According to scalar-relativistic Hartree-Fock, the In–Tl pair (neutral atoms, isolated) (lowest-lying state found, unrestricted orbitals) (remark: unlike r2SCAN's) has a number of spin-up minus spin-down electrons with the atoms 0.4 Å apart of 0.00 and a number of spin-up minus spin-down electrons with the atoms 0.6 Å apart of 4.
According to scalar-relativistic Hartree-Fock, the Sr–Y pair (neutral atoms, isolated) (lowest-lying state found, unrestricted orbitals) (remark: unlike r2SCAN's) has a number of spin-up minus spin-down electrons with the atoms 1.1 Å apart of 5, a number of spin-up minus spin-down electrons with the atoms 1.2 Å apart of 3, a number of spin-up minus spin-down electrons with the atoms 2.2 Å apart of 1, a number of spin-up minus spin-down electrons with the atoms 2.4 Å apart of 1 and a number of spin-up minus spin-down electrons with the atoms 2.6 Å apart of 1.
According to scalar-relativistic MP2, an isolated pair of neutral F and Co atoms (lowest electronic state found, spin-unrestricted) (remark: unlike r2SCAN's) has a number of spin-up minus spin-down electrons with the atoms 0.35 Å apart of 0.00 and a number of spin-up minus spin-down electrons with the atoms 0.8 Å apart of 0.00.
At the scalar-relativistic r²SCAN level, the Ni–Cs pair (neutral atoms, isolated) (lowest-lying state found, unrestricted orbitals) shows a number of spin-up minus spin-down electrons with the atoms 1.3 Å apart of 1, a number of spin-up minus spin-down electrons with the atoms 1.4 Å apart of 1, a number of spin-up minus spin-down electrons with the atoms 1.5 Å apart of 1, a number of spin-up minus spin-down electrons with the atoms 1.6 Å apart of 1, a number of spin-up minus spin-down electrons with the atoms 1.8 Å apart of 1 and a number of spin-up minus spin-down electrons with the atoms 2 Å apart of 1.
According to scalar-relativistic r²SCAN, the Si–Ag pair (neutral atoms, isolated) (lowest-lying state found, unrestricted orbitals) has a number of spin-up minus spin-down electrons with the atoms 2 Å apart of 1 and a number of spin-up minus spin-down electrons with the atoms 2.2 Å apart of 1.
According to scalar-relativistic r²SCAN, an isolated pair of neutral Sn and Xe atoms (lowest electronic state found, spin-unrestricted) has a number of spin-up minus spin-down electrons with the atoms 1.6 Å apart of 2, a number of spin-up minus spin-down electrons with the atoms 1.8 Å apart of 2, a number of spin-up minus spin-down electrons with the atoms 2 Å apart of 2, a number of spin-up minus spin-down electrons with the atoms 2.2 Å apart of 2, a number of spin-up minus spin-down electrons with the atoms 2.4 Å apart of 2 and a number of spin-up minus spin-down electrons with the atoms 2.6 Å apart of 2.
At the scalar-relativistic r²SCAN level, the In–W pair (neutral atoms, isolated) (lowest-lying state found, unrestricted orbitals) shows a number of spin-up minus spin-down electrons with the atoms 1.8 Å apart of 3, a number of spin-up minus spin-down electrons with the atoms 2 Å apart of 5, a number of spin-up minus spin-down electrons with the atoms 2.4 Å apart of 5 and a number of spin-up minus spin-down electrons with the atoms 2.6 Å apart of 5.
According to scalar-relativistic r²SCAN, an isolated pair of neutral O and Ru atoms (lowest electronic state found, spin-unrestricted) has a number of spin-up minus spin-down electrons with the atoms 1 Å apart of 0.00, a number of spin-up minus spin-down electrons with the atoms 1.1 Å apart of 0.00, a number of spin-up minus spin-down electrons with the atoms 1.2 Å apart of 0.00, a number of spin-up minus spin-down electrons with the atoms 1.3 Å apart of 2, a number of spin-up minus spin-down electrons with the atoms 1.4 Å apart of 2 and a number of spin-up minus spin-down electrons with the atoms 1.5 Å apart of 4.
According to scalar-relativistic ωB97M-V, the Fe–Bi pair (neutral atoms, isolated) (lowest-lying state found, unrestricted orbitals) (remark: unlike r2SCAN's) has a number of spin-up minus spin-down electrons with the atoms 2.4 Å apart of 1.
At the scalar-relativistic MP2 level, the Al–Ba pair (neutral atoms, isolated) (lowest-lying state found, unrestricted orbitals) (remark: unlike r2SCAN's) shows a number of spin-up minus spin-down electrons with the atoms 0.4 Å apart of 1.
At the scalar-relativistic r²SCAN level, the H–O pair (neutral atoms, isolated) (lowest-lying state found, unrestricted orbitals) shows a number of spin-up minus spin-down electrons with the atoms 0.25 Å apart of 1, a number of spin-up minus spin-down electrons with the atoms 0.3 Å apart of 1, a number of spin-up minus spin-down electrons with the atoms 0.35 Å apart of 1, a number of spin-up minus spin-down electrons with the atoms 0.4 Å apart of 1, a number of spin-up minus spin-down electrons with the atoms 0.45 Å apart of 1 and a number of spin-up minus spin-down electrons with the atoms 0.5 Å apart of 1.
At the scalar-relativistic r²SCAN level, the Ni–Os pair (neutral atoms, isolated) (lowest-lying state found, unrestricted orbitals) shows a number of spin-up minus spin-down electrons with the atoms 1.5 Å apart of 4, a number of spin-up minus spin-down electrons with the atoms 1.6 Å apart of 4, a number of spin-up minus spin-down electrons with the atoms 1.8 Å apart of 4 and a number of spin-up minus spin-down electrons with the atoms 2 Å apart of 4.